V3Mo2Rh [P4/mmm, no. 123]
functional: r2SCAN meta-GGA
resistivity times mean free path along worst axis: 17.0 ×10⁻¹⁶ Ω m²

RbTl2AuO2 [Pnnm, no. 58]
functional: HSE06 hybrid DFT
calculated least direct gap: 1.41 eV
calculated band gap with spin-orbit coupling: 1.06 eV
calculated least direct gap with spin-orbit coupling: 1.30 eV

RbLaI4 [C2/c]
functional: r²SCAN+rVV10
quadrupole coupling size (La): 13.8 MHz
highest NQR line (La): 2.84 MHz

CsLa2CuSe4 [Cmcm, no. 63]
functional: r²SCAN+rVV10
gap slope with pressure: -23.6 meV/GPa
calculated gap slope with log volume: 1.07 eV
calculated least direct gap slope with log volume: 0.81 eV
hydrostatic bulk modulus: 45.5 GPa

Rh4PdPt2 [R-3m, no. 166]
functional: r2SCAN meta-GGA
shear modulus: 114 GPa
Young's modulus: 298 GPa
Poisson ratio: 0.30
density: 15 g/cm³
hydrostatic bulk modulus: 249 GPa
universal anisotropy index: 0.34

Sc2AgAl [Fm-3m, no. 225]
functional: r2SCAN meta-GGA
reflectance (450 nm): 44 %
reflectance (550 nm): 47 %
reflectance (633 nm): 49 %
reflectance (650 nm): 50 %

Zr3Au4Ge2 [P-62m]
functional: r2SCAN meta-GGA
formation energy: -0.61 eV per atom

Sr2MnN3 [Cmce]
functional: r2SCAN meta-GGA
gap slope with pressure: 2.5 meV/GPa
calculated gap slope with log volume: -0.24 eV
calculated least direct gap slope with log volume: -0.24 eV
log moment slope with log volume: 0.44
hydrostatic bulk modulus: 95.6 GPa

orthorhombic BiSbSe3 [Pnma, no. 62]
functional: r²SCAN+rVV10
volume: 28.0 Å³ per atom

(HNO3)(XeF2) [Pnma]
functional: r²SCAN+rVV10 shifted to the HSE06 gap
refractive index at long wavelengths: 1.67
electronic permittivity: 2.78
refractive index at 589 nm: 1.69
birefringence at long wavelengths: 0.358
birefringence at 589 nm: 0.384
Abbe number: 36

La2HfN2S2 [I4/mmm, no. 139]
functional: r2SCAN meta-GGA
distance to the next valence band: 0.00 eV

USb2S6 [C2/m, no. 12]
functional: r²SCAN+rVV10
hole mass (along b): 2.4 m_e
hole mass (at 21° from the normal to the ab plane): 9.8 m_e
hole mass (along [10−1]): 42 m_e

Pt5Ga3 [Cmmm, no. 65]
functional: r2SCAN meta-GGA
colour CIELAB (L*): 77
colour CIELAB (a*): 0.00
colour CIELAB (b*): -5
colour CIELAB (C*): 5

Na3Er3ThTe8 [R-3m, no. 166]
functional: r²SCAN+rVV10
remark: 4f levels left out
energy above hull: 19 meV/atom
density: 6.18 g/cm³
formation energy with spin-orbit coupling: -1.489 eV/atom

La6SbO12 [R-3, no. 148]
functional: r2SCAN meta-GGA
mean Bader charge (La): 2.14 e
mean Bader charge (Sb): 2.99 e
mean Bader charge (O): -1.32 e

SrSc4Pt5 [P4/mmm, no. 123]
functional: r2SCAN meta-GGA
states at the Fermi level per eV per atom of its element (Sr 4d): 0.59
states at the Fermi level per eV per atom of its element (Sc 3d): 0.49
states at the Fermi level per eV per atom of its element (Pt 5d): 0.17